Calculated properties

Calculations on barium lead cerium oxide (Ba2PbCeO6) [R-3, rhombohedral] with r2SCAN yield a Ce 5d orbital occupancy per atom of 1.6, a normalized first moment of the occupied Ce 5d projected density of states about the VBM of -2.29 eV, a Ce 4f orbital occupancy per atom of 0.9, a normalized first moment of the occupied Ce 4f projected density of states about the VBM of -1.04 eV, an O 2p orbital occupancy per atom of 5.0 and a normalized first moment of the occupied O 2p projected density of states about the VBM of -1.42 eV.
Calculations on intermetallic BaAuSn [Imm2, orthorhombic] with r2SCAN yield a Ba 5p orbital occupancy per atom of 6.0, a centroid of the occupied Ba 5p PDOS (EF = 0) of -14.19 eV, an Au 5d orbital occupancy per atom of 9.8, a centroid of the occupied Au 5d PDOS (EF = 0) of -4.76 eV, a Sn 5s orbital occupancy per atom of 1.7 and a centroid of the occupied Sn 5s PDOS (EF = 0) of -7.53 eV.
Calculations on intermetallic Rh3Ir3Pt [R-3, rhombohedral] with r2SCAN yield a Rh 4d orbital occupancy per atom of 8.2, a centroid of the occupied Rh 4d PDOS (EF = 0) of -3.17 eV, an Ir 5d orbital occupancy per atom of 7.8, a centroid of the occupied Ir 5d PDOS (EF = 0) of -3.82 eV, a Pt 5d orbital occupancy per atom of 8.8 and a centroid of the occupied Pt 5d PDOS (EF = 0) of -4.27 eV.
With r2SCAN, we obtain for intermetallic PdPtZn [Cm, monoclinic] a Pd 4d orbital occupancy per atom of 9.4, a centroid of the occupied Pd 4d PDOS (EF = 0) of -2.78 eV, a Pt 5d orbital occupancy per atom of 9.2, a centroid of the occupied Pt 5d PDOS (EF = 0) of -3.01 eV, a Zn 3d orbital occupancy per atom of 10 and a centroid of the occupied Zn 3d PDOS (EF = 0) of -7.13 eV.
With r2SCAN, we obtain for GeNb3O6 [P63/mcm, hexagonal] a Ge 4s orbital occupancy per atom of 1.8, a centroid of the occupied Ge 4s PDOS (EF = 0) of -6.42 eV, a Ge 4p orbital occupancy per atom of 1.0, a centroid of the occupied Ge 4p PDOS (EF = 0) of -5.28 eV, a Nb 4d orbital occupancy per atom of 3.2 and a centroid of the occupied Nb 4d PDOS (EF = 0) of -3.32 eV.
Calculations on manganese niobium vanadium oxide (Mn2NbV3O12) [P1, triclinic] with r²SCAN+U yield a Mn 3d orbital occupancy per atom of 5.1, a normalized first moment of the occupied Mn 3d projected density of states about the VBM of -2.65 eV, a Nb 4d orbital occupancy per atom of 2.5, a normalized first moment of the occupied Nb 4d projected density of states about the VBM of -4.74 eV, a V 3d orbital occupancy per atom of 2.9 and a normalized first moment of the occupied V 3d projected density of states about the VBM of -4.60 eV.
With r²SCAN+rVV10, we obtain for potassium mercury bromide (K2HgBr4) [Pbam, orthorhombic] a K 3p orbital occupancy per atom of 6.0, a normalized first moment of the occupied K 3p projected density of states about the VBM of -12.22 eV, a Hg 5d orbital occupancy per atom of 10, a normalized first moment of the occupied Hg 5d projected density of states about the VBM of -5.58 eV, a Br 4p orbital occupancy per atom of 5.7 and a normalized first moment of the occupied Br 4p projected density of states about the VBM of -1.46 eV.
With r²SCAN+rVV10, we obtain for Rb2Au2Se3 [C2/c] a Rb 4p orbital occupancy per atom of 6.0, a normalized first moment of the occupied Rb 4p projected density of states about the VBM of -10.85 eV, an Au 5d orbital occupancy per atom of 9.6, a normalized first moment of the occupied Au 5d projected density of states about the VBM of -3.22 eV, a Se 4p orbital occupancy per atom of 4.6 and a normalized first moment of the occupied Se 4p projected density of states about the VBM of -2.31 eV.
With r2SCAN, we obtain for intermetallic La2MgPd4Sn3 [P-4m2, tetragonal] a La 5d orbital occupancy per atom of 2.1, a centroid of the occupied La 5d PDOS (EF = 0) of -2.06 eV, a La 4f orbital occupancy per atom of 0.1, a centroid of the occupied La 4f PDOS (EF = 0) of -1.69 eV, a Pd 4d orbital occupancy per atom of 9.4 and a centroid of the occupied Pd 4d PDOS (EF = 0) of -3.26 eV.
Calculations on C12H12N2O2 [P21/c, monoclinic] with r²SCAN+rVV10 yield a N 2p orbital occupancy per atom of 3.6 and a normalized first moment of the occupied N 2p projected density of states about the VBM of -3.60 eV.
Calculations on strontium platinum tin antimonide (SrPt2SnSb) [P21/m, monoclinic] with r2SCAN yield a Sb 5s orbital occupancy per atom of 1.7, a centroid of the occupied Sb 5s PDOS (EF = 0) of -9.87 eV, a Sb 5p orbital occupancy per atom of 3.6 and a centroid of the occupied Sb 5p PDOS (EF = 0) of -3.88 eV.
Calculations on intermetallic La6Au5Ga [Immm, orthorhombic] with r2SCAN yield a La 5d orbital occupancy per atom of 2.2, a centroid of the occupied La 5d PDOS (EF = 0) of -2.38 eV, a La 4f orbital occupancy per atom of 0.2, a centroid of the occupied La 4f PDOS (EF = 0) of -1.90 eV, an Au 5d orbital occupancy per atom of 9.6 and a centroid of the occupied Au 5d PDOS (EF = 0) of -4.88 eV.
Calculations on TlNdP4O12 [P21/c] with r2SCAN yield a P 3p orbital occupancy per atom of 1.1, a normalized first moment of the occupied P 3p projected density of states about the VBM of -5.52 eV, an O 2p orbital occupancy per atom of 5.0 and a normalized first moment of the occupied O 2p projected density of states about the VBM of -2.72 eV.
With r2SCAN, we obtain for manganese phosphide (Mn4P3) [C2/m, monoclinic] a Mn 3d orbital occupancy per atom of 5.7, a centroid of the occupied Mn 3d PDOS (EF = 0) of -2.96 eV, a P 3p orbital occupancy per atom of 4.0 and a centroid of the occupied P 3p PDOS (EF = 0) of -4.54 eV.
With r²SCAN+rVV10, we obtain for Cd3PCl3 [Pnma] a Cd 4d orbital occupancy per atom of 10, a normalized first moment of the occupied Cd 4d projected density of states about the VBM of -7.47 eV, a P 3p orbital occupancy per atom of 4.5, a normalized first moment of the occupied P 3p projected density of states about the VBM of -1.00 eV, a Cl 3p orbital occupancy per atom of 5.7 and a normalized first moment of the occupied Cl 3p projected density of states about the VBM of -2.78 eV.
With r2SCAN, we obtain for LiEu2Pd4Si3 [P-4m2] a Si 3p orbital occupancy per atom of 2.9 and a centroid of the occupied Si 3p PDOS (EF = 0) of -3.11 eV.